## Zn at the Σ13 (510)[001] symmetric tilt grain boundary in bcc Mo, substituting for Mo 2.2 Å from the boundary plane, one solute atom per 0.76 nm²
r2SCAN meta-GGA results
remark: this method missed its lab check
segregation energy from a substitutional site in bulk Mo (negative if bound): -0.31 eV